Simulation summary

1. MoB (I41/amd), +3% uniaxial strain along [001]: vdW-DF2 density of states within about 0.2 eV of the Fermi level 0.405 states/eV per atom, energy relative to the unstrained cell 10.26 meV/atom, uniaxial stress, positive in tension 9.678 GPa
2. Pt4NiAl2Ru3 (Amm2, no. 38): PBEsol lowest optical phonon at the zone centre (negative if imaginary) 70.63 cm⁻¹
3. fcc Ru: r2SCAN density of states within about 0.2 eV of the Fermi level 1.035 states/eV per atom, mean Fermi velocity 7.098 10⁵ m/s
4. Ta3VCrN5 (R3m, no. 160): PBEsol density of states within about 0.2 eV of the Fermi level 0.502 states/eV per atom, spin polarisation near the Fermi level -1.01 %, largest spin moment on one atom 1.734 μB